orthorhombic BaAgZnIn2 (space group Imm2, no. 44) was studied in r2SCAN, where its stiffness matrix element C11 equals 80.8 GPa, its stiffness matrix element C12 equals 13.3 GPa, its stiffness matrix element C13 equals 42.2 GPa, its stiffness matrix element C22 equals 85.7 GPa, its stiffness matrix element C23 equals 38.4 GPa and its stiffness matrix element C33 equals 64.3 GPa.
Within r2SCAN, monoclinic Y3Pt2Si4 (space group C2/m, no. 12) is found to have a bulk resistivity times mean free path along the axis where the product is largest of 35.8 ×10⁻¹⁶ Ω m².
Rb2GaAs2 (space group P21/c) was studied in r²SCAN+rVV10, where its average partial charge on rubidium by Bader partitioning equals 0.76 e, its average partial charge on gallium by Bader partitioning equals 0.43 e and its average partial charge on arsenic by Bader partitioning equals -0.98 e.
Within r2SCAN, RaSr2(PO4)2 (space group R-3m) is found to have an electron DOS mass mde of 0.47 m_0, an effective density of states in the conduction band at 300 K of 8e+18 cm⁻³, a CB1–CB2 separation of 0.35 eV, a hole effective mass of 4.5 m_0, a density of states effective mass of holes of 12 m_0 and an effective density of states in the valence band at 300 K of 1.1e+21 cm⁻³.
Within r²SCAN+rVV10, triclinic C12H12AuClF6N3P (space group P-1, no. 2) is found to have an E_hull of 240 meV atom⁻¹, an atomization energy per atom of 4.74 eV atom⁻¹, a crystallographic density Dx of 2.57 g/cm³ and a formation enthalpy with spin-orbit coupling of -0.602 eV atom⁻¹.
Within r²SCAN+U, monoclinic BaMgCoF6 (space group C2/c, no. 15) is found to have a Curie–Weiss θ of -0.21 K.
Within r2SCAN, Ba3Au2Zn4 (space group C2/m) is found to have a Ba 5d PDOS at EF (states/eV/Ba atom) of 0.85, an Au 5d PDOS at EF (states/eV/Au atom) of 0.042 and a Zn 3d PDOS at EF (states/eV/Zn atom) of 0.005.
tetragonal YNi2Ge3 (space group I4/mmm, no. 139) was studied in r2SCAN, where its absorption cross section per unit volume of a small sphere in water from 400 to 700 nm equals 16 μm²/μm³ and its absorption cross section per unit volume of a small sphere in water from 700 to 1350 nm equals 6.8 μm²/μm³.
ScPtIn (space group Pnma) was studied in r2SCAN, where its In quadrupolar coupling magnitude equals 232 MHz and its highest pure quadrupole resonance frequency of indium equals 38.0 MHz.
Within r²SCAN+rVV10, monoclinic Cs2SnS4 (space group C2/m, no. 12) is found to have a b-axis hole effective mass of 0.42 m_0, a hole effective mass along a of 3.5 m_0 and a hole effective mass perpendicular to the ab plane of 37 m_0.
monoclinic VSbTe4 (space group C2/m, no. 12) was studied in r²SCAN+rVV10, where its vanadium site moment equals 1.78 μB and its antimony site moment equals 0.04 μB.
Within r2SCAN, tetragonal V2CrFe (space group P4/mmm, no. 123) is found to have a wavelength of the reflectance dip of 690 nm and a reflectivity at the dip of 52 %.
Within r²SCAN+U shifted to the HSE06 gap, CoTiF6 (space group C2/m) is found to have a refractive index at 589 nm for light polarized at 20° to a of 1.61, a RI at 589 nm (14° from the c axis) of 1.62 and a b-axis refractive index at 589 nm of 1.63.
Within r2SCAN, orthorhombic LaMgPd2In4 (space group Amm2, no. 38) is found to have a per-atom electron population of the occupied La(5d) states of 2.2, a DOS-weighted average of E − EF over occupied La 5d states of -2.64 eV, a per-atom electron population of the occupied La(4f) states of 0.2, a DOS-weighted average of E − EF over occupied La 4f states of -1.93 eV, a per-atom electron population of the occupied Pd(4d) states of 9.3 and a DOS-weighted average of E − EF over occupied Pd 4d states of -3.50 eV.
Within r2SCAN, cubic Ta6IrSn (space group Pm-3, no. 200) is found to have a real relative permittivity (n² − k²) at 633 nm of -5.4 and an imaginary part of the dielectric constant at a wavelength of 633 nm of 41.
Within r²SCAN+rVV10, triclinic C8H20Cu4N2O18P4 (space group P-1, no. 2) is found to have a modulus of elasticity in shear of 17.8 GPa, a Young's modulus (Y) of 46.1 GPa, a Poisson ratio of 0.30, a crystallographic density Dx of 2.56 g/cm³, a bulk modulus under hydrostatic loading of 26.3 GPa and a universal anisotropy factor AU of 3.8.
Within r²SCAN+rVV10, monoclinic KBrCl2 (space group P21/c, no. 14) is found to have an E_hull of 0.0 meV atom⁻¹, an atomization energy per atom of 2.52 eV atom⁻¹ and a crystallographic density Dx of 2.71 g/cm³.
cubic Rh2CrAl (space group Fm-3m, no. 225) was studied in r2SCAN, where its cell volume per atom equals 13.6 A^3/atom.
monoclinic Cu2ZnSiSeS3 (space group Cm, no. 8) was studied in r2SCAN, where its modulus of elasticity in shear equals 36.5 GPa, its Young's modulus (Y) equals 95.6 GPa, its Poisson ratio equals 0.31, its crystallographic density Dx equals 4.41 g/cm³, its bulk modulus under hydrostatic loading equals 83.7 GPa and its universal anisotropy factor AU equals 0.74.
Within r²SCAN+rVV10, tetragonal KLi2CuI4 (space group I-42m, no. 121) is found to have an energy separation between the two highest valence bands of 0.00 eV.
Within r²SCAN+rVV10, monoclinic MnN2Se2 (space group C2/m, no. 12) is found to have a stiffness matrix element C11 of 67.1 GPa, a stiffness matrix element C12 of 13.2 GPa, a stiffness matrix element C13 of 5.4 GPa, a stiffness matrix element C22 of 64.3 GPa, a stiffness matrix element C23 of 4.5 GPa and a stiffness matrix element C33 of 14.5 GPa.
Within r2SCAN, monoclinic Mg3Ni2In4 (space group C2/m, no. 12) is found to have a L* of 85, an a* of 1, a b* of 0.00 and a chroma in the CIE L*a*b* colour space of 1.
tetragonal Ti2Ni2PtCuAl2 (space group P-4m2, no. 115) was studied in r2SCAN, where its 450 nm reflectance equals 44 %, its 550 nm reflectance equals 46 %, its 633 nm reflectance equals 41 % and its 650 nm reflectance equals 41 %.
tetragonal SrRhIrSn2 (space group P4/nmm, no. 129) was studied in r2SCAN, where its absorption cross section per unit volume of a small sphere in water from 400 to 700 nm equals 26 μm²/μm³ and its absorption cross section per unit volume of a small sphere in water from 700 to 1350 nm equals 5.4 μm²/μm³.